First-principles data

Compound & Symmetry & Method & Formation enthalpy [eV/atom] \\
\hline
TiCo3Pd5 & Imm2 & DFT (PBEsol) & -0.2 \\